## N dangling bond (backed by three Ga) with Se in place of the N near the interface of Al2O3 on GaN(0001), Al<sub>2</sub>O<sub>3</sub>/GaN interface 2, nitrogen-polar (000-1) orientation of the GaN, 1.3 Å into the GaN
r2SCAN results
remark: one site in one model; shallow levels aren't counted
stable charge across the gap of GaN: 0.00 e